{"compound": "AgBi2S3Cl", "space_group": "P21/m", "system": "(010) surface, 9.9 Å film", "method": "HSE06@PBE", "calculated band gap [eV]": 2.1}
{"compound": "ordered HfS₁.₅Te₀.₅", "space_group": "Pm, monoclinic", "system": "two-dimensional crystal, 1 layer", "method": "HSE06+D3", "calculated band gap [eV]": 0.5}
{"compound": "Au", "space_group": "C2/m", "system": "(100) surface, 8.9 Å film", "method": "HISS+SOC", "calculated band gap [eV]": 0.0, "lab value": "bulk Au (Fm-3m): band gap = 0 eV (a metal, no gap)"}
{"compound": "Hf₂PtS₂TeSe₃", "space_group": "Cm, monoclinic", "method": "HSE06+D3(BJ)", "calculated band gap [eV]": 0.8}
{"compound": "BaRh₂Si₂ (010) surface", "space_group": "P2₁/c, monoclinic", "system": "10.0 Å film", "method": "HSE06", "calculated band gap [eV]": 0.0}
{"compound": "Zr2CoGe", "space_group": "P21/m", "system": "(100) surface, 10.1 Å film", "method": "PBEsol", "calculated band gap [eV]": 0.0}
{"compound": "ordered LiHf₀.₅Ti₀.₅RhPb", "space_group": "P-4m2, tetragonal", "method": "PBEsol", "calculated band gap [eV]": 1.1}
{"compound": "RuFeP₄ (110) surface", "space_group": "P2/m, monoclinic", "system": "7.3 Å film", "method": "PBEsol", "calculated band gap [eV]": 0.0}